Calculated properties

With DFT (PBE), we obtain for CsLiMnP2 (I-4m2) a magnetic moment per atom of 0.00 μ_B/atom. With r2SCAN+rVV10, we obtain for TaTcO4Cl4 (Cmm2) a magnetic moment per atom of 0.00 μ_B/atom. With r2SCAN meta-GGA, we obtain for tetragonal Be₂Ni₃Zn₃ (P4/mmm) a magnetic moment per atom of 0.00 μ_B/atom. With HSEsol, we obtain for MgZn2P2 (I41/acd) a magnetic moment per atom of 0.00 μ_B/atom. With DFT (PBE), we obtain for monoclinic O₅Sb₂ (C2/c) a magnetic moment per atom of 0.00 μ_B/atom. With HSEsol, we obtain for orthorhombic AlCsPoTe (Fmmm) a magnetic moment per atom of 0.00 μ_B/atom. With DFT (PBE), we obtain for cubic In₃Pd₄Tb (Im3̄m) (remark: 4f moments left out) a magnetic moment per atom of 0.00 μ_B/atom. With r2SCAN+rVV10, we obtain for P (I4/mcm) a magnetic moment per atom of 0.00 μ_B/atom. With HSE06 hybrid DFT, we obtain for cubic CsF₆Nb (Fm3̄m) a magnetic moment per atom of 0.00 μ_B/atom. With DFT (PBE), we obtain for cubic F₆MgSi (Fm3̄m) a magnetic moment per atom of 0.00 μ_B/atom. With r2SCAN meta-GGA, we obtain for tetragonal CaLiP₂Ru₂ (P4mm) a magnetic moment per atom of 0.00 μ_B/atom. Calculations on orthorhombic Fe₃MoNb₂V₃ (Imma) with r2SCAN meta-GGA yield a magnetic moment per atom of 0.59 μ_B/atom.